Calculated properties

Q: What does PBEsol+DMFT give for Ti3Ag3Au in Cmcm?
A: The largest lasting moment of a d shell in the paramagnet is 0.483 μB, the largest instantaneous moment of a d shell is 1.718 μB and the mass enhancement of the quasiparticles is 1.376.

Q: What does PBEsol give for As substituting for Se (next to 6 Pb) in Pb3Sn2S3Se2 in Cm (1 in 6)?
A: The substitution energy is 1.43 eV.

Q: What does HSE06 give for the Ir3Pt(110) surface in P4/mmm (7.7 Å film)?
A: The calculated band gap is 0.00 eV.

Q: What does PBEsol give for In2Ga2BAs5 in I-4m2?
A: The bulk modulus is 70 GPa.

Q: What does r2SCAN+SOC give for Hf substituting for Ti (site 2 of 4) in Ti4Cu3Al in P4mm (1 in 16) (remark: doubtful: it includes the strain energy of another functional's geometry)?
A: The substitution energy is 0.10 eV.

Q: What does PBEsol+DMFT give for bcc Fe in Im-3m?
A: The largest lasting moment of a d shell in the paramagnet is 1.921 μB and the largest instantaneous moment of a d shell is 2.429 μB.

Task: estimate the LDA result for the (111) surface of Co3Ni in Pm-3m (8.0 Å film) (remark: doubtful).
Answer: spin polarisation near the Fermi level -72.04 %

Task: estimate the r2SCAN+D3(BJ)-ATM result for V_{Zr} (q = 0) (3-fold site) in Zr4CuC2N in R-3m (32-atom cell, from the pure elements).
Answer: formation energy 4.39 eV

Q: What does PET-OMat-S (machine-learned potential) give for Mo_{Sb} in Y6Sb2As3Te in P-1 (1 in 6)?
A: The substitution energy is 5.94 eV.

Task: estimate the r2SCAN result for the tetragonal AgInSe2(110) surface (4.3 Å film).
Answer: mean distance to the nearest neighbour 2.541 Å, distance between the film's outermost nuclei 3.199 Å and shortest distance between two atoms 2.536 Å

Q: What does PBEsol give for the (101) surface of Nb5WMn4 in P4/mmm (12.0 Å film)?
A: The magnetic moment is 0.32 μB/atom.

Q: What does r2SCAN give for Pt_{Fe} in Ta2VFe in P4/mmm (1 in 8) (remark: doubtful)?
A: The density of states within about 0.4 eV of the Fermi level is 0.801 states/eV per atom, the spin polarisation near the Fermi level is 13.68 %, the net spin moment of the cell is 2.935 μB and the largest spin moment on one atom is 1.602 μB.